Simulation summary

With PBEsol, we obtain for the Bi_Zn defect in wurtzite-derived ZnSiN2 (sublattice concentration 1/8) a net μ_spin per cell of 1 Bohr magnetons and a highest spin magnetic moment among all atomic sites of 0.146 Bohr magnetons.

With rVV10, we obtain for the H_i (q = 0) defect in monoclinic CaOBr (space group C2/m) (24-atom simulation cell) (remark: doubtful) a net μ_spin per cell of 0.484 Bohr magnetons and a highest spin magnetic moment among all atomic sites of 0.034 Bohr magnetons.

Calculations on the Pb_In defect (site 3 of 4) in monoclinic Al3In4P3As4 (space group Cm) (sublattice concentration 1/12) with TM (remark: doubtful) yield a net μ_spin per cell of 0.327 Bohr magnetons and a highest spin magnetic moment among all atomic sites of 0.042 Bohr magnetons.

Calculations on a neutral P vacancy (site 2 of 5) in In7GaP5As3 (space group P3m1) (48-atom cell) with r2SCAN+rVV10 (remark: doubtful: the moment doesn't fit the electron count, so bands are partly filled on this k-mesh) yield a net μ_spin per cell of 0.875 Bohr magnetons and a highest spin magnetic moment among all atomic sites of 0.080 Bohr magnetons.

Calculations on the As_Al (q = 0) defect (site 1 of 2) in trigonal Al2Ga6AsSb7 (space group P3m1) (48-atom simulation cell) with r2SCAN+D3(BJ)-ATM (remark: doubtful) yield a net μ_spin per cell of 0.214 Bohr magnetons and a highest spin magnetic moment among all atomic sites of 0.029 Bohr magnetons.

With PBEsol, we obtain for the O_i (q = 0) defect in tetragonal VLiO2 (space group I4_1/amd) (32-atom simulation cell) (remark: doubtful) a net μ_spin per cell of 0.003 Bohr magnetons.

Calculations on the Ga_Ge defect in rhombohedral FeRuCrGe (space group R3m) (sublattice concentration 1/8) with PBEsol (remark: doubtful) yield a net μ_spin per cell of 0.060 Bohr magnetons and a highest spin magnetic moment among all atomic sites of 1.961 Bohr magnetons.

Calculations on the V_Ca (q = 0) defect in rhombohedral Ti2MgCaO6 (space group R3) (40-atom simulation cell) with optB86b-vdW yield a net μ_spin per cell of 2 Bohr magnetons and a highest spin magnetic moment among all atomic sites of 0.429 Bohr magnetons.

With r2SCAN, we obtain for the V_N (q = 0) defect (site 4 of 5) in rhombohedral Al3In2N5 (space group R3m) (40-atom simulation cell) (remark: doubtful) a net μ_spin per cell of 0.500 Bohr magnetons and a highest spin magnetic moment among all atomic sites of 0.018 Bohr magnetons.

Calculations on the In_Ge defect in tetragonal Zn2GeO4 (space group I4_1/amd) (sublattice concentration 1/4) with r2SCAN yield a net μ_spin per cell of 0.999 Bohr magnetons and a highest spin magnetic moment among all atomic sites of 0.113 Bohr magnetons.

With r2SCAN+rVV10, we obtain for the Hf_Ti defect in triclinic VTiMnSe4 (space group P1) (sublattice concentration 1/4) a net μ_spin per cell of 0.000 Bohr magnetons and a highest spin magnetic moment among all atomic sites of 4.398 Bohr magnetons.

Calculations on O substituting for N in MnN (space group I4/mmm) (1 in 16) with HISS (remark: doubtful: the result may have an error that comes from the set-up or the analysis) yield a net μ_spin per cell of 0.300 Bohr magnetons.

Calculations on the Pb_Tl defect in rhombohedral CoTlF6 (space group R-3) (sublattice concentration 1/4) with r2SCAN+rVV10 yield a net μ_spin per cell of 15 Bohr magnetons.

Calculations on the Mg_As defect in monoclinic AsOF (space group P2_1/c) (sublattice concentration 1/8) with r2SCAN+D3(BJ) yield a net μ_spin per cell of 1 Bohr magnetons and a highest spin magnetic moment among all atomic sites of 0.197 Bohr magnetons.

Calculations on the Au_Mg defect in antifluorite Mg2Ge (space group Fm-3m) (sublattice concentration 1/16) with mBEEF (remark: doubtful: the moment doesn't fit the electron count, so bands are partly filled on this k-mesh) yield a net μ_spin per cell of 0.778 Bohr magnetons and a highest spin magnetic moment among all atomic sites of 0.063 Bohr magnetons.

Calculations on Bi substituting for Hf in BaHfS3 (space group Cmmm) (1 in 6) with PBEsol (remark: doubtful: the moment doesn't fit the electron count, so bands are partly filled on this k-mesh) yield a net μ_spin per cell of 0.854 Bohr magnetons and a highest spin magnetic moment among all atomic sites of 0.119 Bohr magnetons.

With PBEsol+SOC, we obtain for the As_S defect (site 2 of 2) in rhombohedral InSc3S6 (space group R3) (dopant: As, 16.7%) (remark: doubtful: the moment doesn't fit the electron count, so bands are partly filled on this k-mesh) a net μ_spin per cell of 0.798 Bohr magnetons, a highest spin magnetic moment among all atomic sites of 0.245 Bohr magnetons and a maximum on-site orbital magnetic moment (absolute value) of 0.002 Bohr magnetons.

Calculations on the Ge_S defect (site 4 of 5) in monoclinic ZnS (space group Cm) (sublattice concentration 1/20) with LDA (remark: doubtful) yield a net μ_spin per cell of 0.100 Bohr magnetons and a highest spin magnetic moment among all atomic sites of 0.013 Bohr magnetons.

With PBEsol, we obtain for Cl substituting for O (next to 1 Ni and 3 Sc) in CaSc4NiO8 (space group R3m) (1 in 16) a net μ_spin per cell of 3 Bohr magnetons and a highest spin magnetic moment among all atomic sites of 1.520 Bohr magnetons.

With r2SCAN, we obtain for O substituting for Cl (site 1 of 2) in Cs4AuHCl2 (space group P2/m) (1 in 8) a net μ_spin per cell of 1 Bohr magnetons and a highest spin magnetic moment among all atomic sites of 0.942 Bohr magnetons.

Calculations on the V_Cl (q = 0) defect in double perovskite YNaCs2Cl6 (30-atom simulation cell) with LDA yield a net μ_spin per cell of 1 Bohr magnetons and a highest spin magnetic moment among all atomic sites of 0.618 Bohr magnetons.

With r2SCAN, we obtain for the Mn_Fe defect in monoclinic FeCaSbO5 (space group C2/c) (sublattice concentration 1/4) a net μ_spin per cell of 1 Bohr magnetons and a highest spin magnetic moment among all atomic sites of 3.835 Bohr magnetons.

With PBEsol, we obtain for the Sb_S defect in orthorhombic Y2SSe2 (space group Cmcm) (sublattice concentration 1/6) (remark: doubtful) a net μ_spin per cell of 0.333 Bohr magnetons and a highest spin magnetic moment among all atomic sites of 0.104 Bohr magnetons.

With r2SCAN+D3(BJ)-ATM, we obtain for the Te_Br defect in rhombohedral CuSr2O2Br (space group R-3m) (sublattice concentration 1/4) a net μ_spin per cell of 1 Bohr magnetons and a highest spin magnetic moment among all atomic sites of 0.234 Bohr magnetons.